formula	space group	system	functional	remark	formation energy from the elements [eV/atom]
Ba3Li2ZnCd3Ga6	C2	-	PET-OMAD-S (machine-learned potential)	-	-0.3
Cd3 S1 Se1 Te1	Cc, monoclinic	-	LDA	doubtful: it includes the strain energy of another functional's geometry	-0.5
K4AuCuAsP	Cm	-	SCAN	doubtful: it includes the strain energy of another functional's geometry	-0.6
HfTiSnS6	R3	sheet, 1 layer	LDA	doubtful: it includes the strain energy of another functional's geometry	-1.1
Mg2 Pb3 S2 Se3	Imm2, orthorhombic	-	PBEsol	-	-0.8
Fe3 Si4	C2/m, monoclinic	-	PBEsol	-	-0.3
AuAlSe2	I-42d	-	HSE06	-	-0.6
Fr2MgF4	I4/mmm	-	PBEsol	-	-3.0